First-principles data

Within r2SCAN-D4//ωB97X-D3(BJ), the gas-phase dissociative ionization e⁻ + GaMe3(NMe3) → GaMe3⁺ + NMe3 + 2 e⁻ (remark: not checked against measurements) is found to have a 0 K thermochemical threshold energy of 9.23 eV.

Cd atom occupying the B lattice site of a freestanding h-BN single layer was studied in r2SCAN+rVV10+SOC (remark: the conduction band edge is a weakly bound state; such values missed their lab check), where its trap depth Ec − Et (+/0) equals 5.43 eV and its trap depth Ec − Et (0/-) equals 3.31 eV.

S-substitutional Se in freestanding ML GaS was studied in dielectric-dependent range-separated hybrid r2SCAN (remark: the defect holds the carrier little better than the perfect sheet does; such values missed their lab check), where its trap level Et − Ev (+/0) equals 0.23 eV, its trap depth Ec − Et (+/0) equals 4.06 eV, its (+1/0) charge transition level relative to the vacuum level equals -7.11 eV, its trap level Et − Ev (0/2-) equals 4.44 eV, its trap depth Ec − Et (0/2-) equals -0.14 eV and its (0/-2) charge transition level relative to the vacuum level equals -2.90 eV.

A surface Zn atom (bonded to 3 O, and to N of the adsorbate; 1.6 Å below the adsorbate-free surface's top heavy atom; one of 2 alike) beside intact adsorbed N2H4 on clean amorphous InGaZnO4 surface (0.86 nm⁻² coverage) was studied in r2SCAN+rVV10 (remark: one small patch, and a learned potential made the glass), where its shortest Zn–O bond equals 1.89 Å, its max. Zn-O bond distance equals 2.02 Å and its zinc–nitrogen bond distance to the adsorbate equals 2.09 Å.